{"formula": "TlSe-type InGaTe2", "sg": "I4/mcm", "case": "Ni substituting for In, 1 in 8", "xc": "r2SCAN", "remark": "doubtful: the cell's symmetry or starting geometry may have kept it from a lower structure", "mean dopant–neighbour distance over the 10 closest atoms [Å]": 3.392}
{"formula": "La₅Ga₂", "sg": "C2/c, monoclinic", "case": "cadmium substituting for gallium (CdGa), site fraction 1/8", "xc": "r2SCAN", "mean dopant–neighbour distance over the 10 closest atoms [Å]": 3.436, "ΔV/V (per-atom volumes) [%]": 1.222}